Cs<sub>3</sub>SO<sub>4</sub>F (space group P-43m, No. 215)
functional: r²SCAN
calculated lowest direct band-gap energy E<sub>dir</sub>: 5.199 eV

Rb2Li2SeTe (space group P4mm)
functional: GGA-PBEsol
calculated lowest direct band-gap energy E<sub>dir</sub>: 2.271 eV

BaLa<sub>2</sub>Nb<sub>2</sub>O<sub>9</sub> (space group I4/mmm, No. 139), -0.5% [100] uniaxial strain
functional: GGA-PBEsol
calculated lowest direct band-gap energy E<sub>dir</sub>: 1.670 eV

C<sub>25</sub>H<sub>23</sub>NO (space group C2, No. 5)
functional: PBEsol+D3
calculated lowest direct band-gap energy E<sub>dir</sub>: 1.926 eV

CSe2 (space group P42/mnm)
functional: PBEsol+D3
calculated lowest direct band-gap energy E<sub>dir</sub>: 2.002 eV

In2S3 (space group R-3m)
functional: vdW-DF
calculated lowest direct band-gap energy E<sub>dir</sub>: 1.003 eV
experiment: In2S3 (β, tetragonal, spinel type, I41/amd): smallest direct gap 2.03 eV

C<sub>8</sub>H<sub>10</sub>INO (space group P-1, No. 2)
functional: GW (G₀W₀@r2SCAN)
calculated lowest direct band-gap energy E<sub>dir</sub>: 4.940 eV

BiN2F5 (space group Immm), +3% biaxial strain in the (100) plane
functional: r2SCAN+D3(BJ)
calculated lowest direct band-gap energy E<sub>dir</sub>: 2.996 eV